DFT results

Task: estimate the DFT-r2SCAN result for the point defect H_i^0 in WC-type niobium nitride (biaxially strained by -0.8% in the (0001) plane, supercell of 36 atoms, nitrogen-rich).
Answer: defect formation energy 0.84 eV

Task: estimate the DFT-PBE result for the point defect H_i^0 in orthorhombic ordered Si0.5Sn0.5 (space group Ama2) (Sn-rich case, periodic cell with 48 atoms) (remark: doubtful: it includes the strain energy of another functional's geometry).
Answer: defect formation energy 0.49 eV

Task: estimate the PET-OMat-S (machine-learned potential) result for the point defect Sc_Ga^0 in rhombohedral Al2GaO6Sc (space group R3) (40-site supercell, all Δμ = 0 relative to the elemental phases).
Answer: defect formation energy -4.07 eV

Task: estimate the AM05 result for a neutral Al vacancy (next to 3 Ag and 9 Al) in AgAl6 (space group C2/m) (28-atom cell, Al-rich) (remark: doubtful: it includes the strain energy of another functional's geometry).
Answer: defect formation energy 0.83 eV